Simulation summary

a-Ge35Se65 (at.%) by r2SCAN+rVV10 (remark: a learned potential made the glass; this method failed its lab check; its conductivities tend to be low) -> AF thermal conductivity at 600 K 0.160 W m-1 K-1
a-Hf0.54Sc0.46O0.71N0.71 by r2SCAN+rVV10 (remark: a learned potential made the glass; this method failed its lab check; its conductivities tend to be low) -> AF thermal conductivity at 600 K 0.981 W m-1 K-1
a-B59H41 (density 1.820 g/cm³) by r2SCAN+rVV10 (remark: a learned potential made the glass; the glass is under strong stress; this method failed its lab check; its conductivities tend to be low) -> AF thermal conductivity at 600 K 1.09 W m-1 K-1
a-In12As38Te50 (at.%) by r2SCAN+rVV10 (remark: a learned potential made the glass; this method failed its lab check; its conductivities tend to be low) -> AF thermal conductivity at 600 K 0.133 W m-1 K-1
a-Si27As20Te53 (at.%) by r2SCAN+rVV10 (remark: a learned potential made the glass; this method failed its lab check; its conductivities tend to be low) -> AF thermal conductivity at 100 K 0.106 W m-1 K-1, AF thermal conductivity at 150 K 0.112 W m-1 K-1, AF thermal conductivity at 200 K 0.114 W m-1 K-1, AF thermal conductivity at 250 K 0.116 W m-1 K-1, AF thermal conductivity at 400 K 0.118 W m-1 K-1, AF thermal conductivity at 500 K 0.118 W m-1 K-1
a-(ZnO)0.4(SnO2)0.39(MgO)0.21 by r2SCAN+rVV10 (remark: a learned potential made the glass; this method failed its lab check; its conductivities tend to be low) -> AF thermal conductivity at 100 K 0.437 W m-1 K-1, AF thermal conductivity at 150 K 0.592 W m-1 K-1, AF thermal conductivity at 200 K 0.700 W m-1 K-1, AF thermal conductivity at 250 K 0.775 W m-1 K-1, AF thermal conductivity at 400 K 0.890 W m-1 K-1, AF thermal conductivity at 500 K 0.924 W m-1 K-1
glassy PbAlBiTeOx (Pb:Al:Bi:Te = 26:17:12:45) by r2SCAN+rVV10 (remark: a learned potential made the glass; this method failed its lab check; its conductivities tend to be low) -> AF thermal conductivity at 100 K 0.245 W m-1 K-1, AF thermal conductivity at 150 K 0.310 W m-1 K-1, AF thermal conductivity at 200 K 0.354 W m-1 K-1, AF thermal conductivity at 250 K 0.385 W m-1 K-1, AF thermal conductivity at 400 K 0.435 W m-1 K-1, AF thermal conductivity at 500 K 0.451 W m-1 K-1
a-(SiO2)0.828(K2O)0.075(MgO)0.097 by r2SCAN+rVV10 (remark: a learned potential made the glass; the cells have voids; this method failed its lab check; its conductivities tend to be low) -> AF thermal conductivity at 100 K 0.418 W m-1 K-1, AF thermal conductivity at 150 K 0.573 W m-1 K-1, AF thermal conductivity at 200 K 0.681 W m-1 K-1, AF thermal conductivity at 250 K 0.758 W m-1 K-1, AF thermal conductivity at 400 K 0.896 W m-1 K-1, AF thermal conductivity at 500 K 0.946 W m-1 K-1
a-Al2O3–La2O3 (95 mol% Al2O3, 5 mol% La2O3) by r2SCAN+rVV10 (remark: a learned potential made the glass; this method failed its lab check; its conductivities tend to be low) -> AF thermal conductivity at 100 K 0.518 W m-1 K-1, AF thermal conductivity at 150 K 0.833 W m-1 K-1, AF thermal conductivity at 200 K 1.08 W m-1 K-1, AF thermal conductivity at 250 K 1.27 W m-1 K-1, AF thermal conductivity at 400 K 1.58 W m-1 K-1, AF thermal conductivity at 500 K 1.68 W m-1 K-1
a-(Al2O3)0.431(Y2O3)0.195(HfO2)0.374 by r2SCAN+rVV10 (remark: a learned potential made the glass; this method failed its lab check; its conductivities tend to be low) -> AF thermal conductivity at 600 K 1.10 W m-1 K-1
a-Se70Ge20P10 by r2SCAN+rVV10 (remark: a learned potential made the glass; this method failed its lab check; its conductivities tend to be low) -> AF thermal conductivity at 600 K 0.146 W m-1 K-1
amorphous Zn49Si30In21 oxide by r2SCAN+rVV10 (remark: a learned potential made the glass; this method failed its lab check; its conductivities tend to be low) -> AF thermal conductivity at 100 K 0.395 W m-1 K-1, AF thermal conductivity at 150 K 0.500 W m-1 K-1, AF thermal conductivity at 200 K 0.568 W m-1 K-1, AF thermal conductivity at 250 K 0.615 W m-1 K-1, AF thermal conductivity at 400 K 0.692 W m-1 K-1, AF thermal conductivity at 500 K 0.718 W m-1 K-1
a-(PbO)0.526(BaO)0.421(Bi2O3)0.053 by r2SCAN+rVV10 (remark: a learned potential made the glass; this method failed its lab check; its conductivities tend to be low) -> AF thermal conductivity at 600 K 0.364 W m-1 K-1
amorphous Hf58Nb20Y12La10 oxide by r2SCAN+rVV10 (remark: a learned potential made the glass; this method failed its lab check; its conductivities tend to be low) -> AF thermal conductivity at 600 K 0.957 W m-1 K-1
amorphous C80Si20 at 2.629 g/cm³ by r2SCAN+rVV10 (remark: a learned potential made the glass; this method failed its lab check; its conductivities tend to be low) -> AF thermal conductivity at 100 K 0.438 W m-1 K-1, AF thermal conductivity at 150 K 0.738 W m-1 K-1, AF thermal conductivity at 200 K 0.986 W m-1 K-1, AF thermal conductivity at 250 K 1.18 W m-1 K-1, AF thermal conductivity at 400 K 1.53 W m-1 K-1, AF thermal conductivity at 500 K 1.66 W m-1 K-1
a-Si64N18C10H8 (density 2.535 g/cm³) by r2SCAN+rVV10 (remark: a learned potential made the glass; this method failed its lab check; its conductivities tend to be low) -> AF thermal conductivity at 600 K 0.917 W m-1 K-1
a-(HfO2)0.743(Nb2O5)0.093(SiO2)0.164 by r2SCAN+rVV10 (remark: a learned potential made the glass; this method failed its lab check; its conductivities tend to be low) -> AF thermal conductivity at 600 K 0.881 W m-1 K-1
a-(ZnO)0.646(GeO2)0.312(In2O3)0.042 by r2SCAN+rVV10 (remark: a learned potential made the glass; this method failed its lab check; its conductivities tend to be low) -> AF thermal conductivity at 100 K 0.424 W m-1 K-1, AF thermal conductivity at 150 K 0.535 W m-1 K-1, AF thermal conductivity at 200 K 0.605 W m-1 K-1, AF thermal conductivity at 250 K 0.651 W m-1 K-1, AF thermal conductivity at 400 K 0.723 W m-1 K-1, AF thermal conductivity at 500 K 0.745 W m-1 K-1
amorphous Sn70In20Zn10 oxide by r2SCAN+rVV10 (remark: a learned potential made the glass; this method failed its lab check; its conductivities tend to be low) -> AF thermal conductivity at 600 K 0.894 W m-1 K-1
a-Si27As7Sb8Se58 (at.%) by r2SCAN+rVV10 (remark: a learned potential made the glass; this method failed its lab check; its conductivities tend to be low) -> AF thermal conductivity at 600 K 0.155 W m-1 K-1
amorphous Si52N25C23 at 2.590 g/cm³ by r2SCAN+rVV10 (remark: a learned potential made the glass; this method failed its lab check; its conductivities tend to be low) -> AF thermal conductivity at 100 K 0.473 W m-1 K-1, AF thermal conductivity at 150 K 0.733 W m-1 K-1, AF thermal conductivity at 200 K 0.918 W m-1 K-1, AF thermal conductivity at 250 K 1.05 W m-1 K-1, AF thermal conductivity at 400 K 1.25 W m-1 K-1, AF thermal conductivity at 500 K 1.32 W m-1 K-1
a-(SiO2)0.62(CaO)0.38 by r2SCAN+rVV10 (remark: a learned potential made the glass; this method failed its lab check; its conductivities tend to be low) -> AF thermal conductivity at 100 K 0.439 W m-1 K-1, AF thermal conductivity at 150 K 0.591 W m-1 K-1, AF thermal conductivity at 200 K 0.690 W m-1 K-1, AF thermal conductivity at 250 K 0.758 W m-1 K-1, AF thermal conductivity at 400 K 0.875 W m-1 K-1, AF thermal conductivity at 500 K 0.916 W m-1 K-1
a-(ZnO)0.571(In2O3)0.161(SiO2)0.186(Ga2O3)0.081 by r2SCAN+rVV10 (remark: a learned potential made the glass; this method failed its lab check; its conductivities tend to be low) -> AF thermal conductivity at 100 K 0.429 W m-1 K-1, AF thermal conductivity at 150 K 0.546 W m-1 K-1, AF thermal conductivity at 200 K 0.622 W m-1 K-1, AF thermal conductivity at 250 K 0.673 W m-1 K-1, AF thermal conductivity at 400 K 0.751 W m-1 K-1, AF thermal conductivity at 500 K 0.775 W m-1 K-1
amorphous Al60Hf28Si12 oxynitride with 44% N by r2SCAN+rVV10 (remark: a learned potential made the glass; this method failed its lab check; its conductivities tend to be low) -> AF thermal conductivity at 100 K 0.360 W m-1 K-1, AF thermal conductivity at 150 K 0.562 W m-1 K-1, AF thermal conductivity at 200 K 0.724 W m-1 K-1, AF thermal conductivity at 250 K 0.845 W m-1 K-1, AF thermal conductivity at 400 K 1.05 W m-1 K-1, AF thermal conductivity at 500 K 1.12 W m-1 K-1